Calculated properties

Crystal  Space group  Case  Method  Remark  Integrated p spin density inside the atomic PAW sphere [electrons]
α-Al2O3  R-3c, rhombohedral  complex of a Cl substitutional on O and a F substitutional on O (Cl_O–F_O), charge -1, spin 1/2, about C1 symmetry, nucleus: O with 3 Al at 1.76 to 1.85 Å, 2.6 Å from the atom with the most spin  HSE06  this charge is never the stable one  0.030
wurtzite GaN  P63mc  In on Ga's site next to interstitial F, charge 0, spin 1/2, about C1 symmetry, nucleus: N with 4 Ga at 1.93 to 1.95 Å, 2.77 Å from the atom with the most spin  HSE06  this charge is never the stable one  0.033